Calculated properties

crystal  space group  system  method  lowest of the three local vibrational mode energies of N (host atoms fixed) [meV]  intermediate ħω of the three localized N modes in a rigid host lattice [meV]  highest of the three localised-mode energies of nitrogen (frozen host) [meV]
orthorhombic CMo2  #60  nitrogen at an interstitial site (N(i)), lowest-energy site, N kicks out C and occupies its site, N coordinated by 6 Mo and 1 C, host C displaced off-lattice  r2SCAN meta-GGA  59  62  64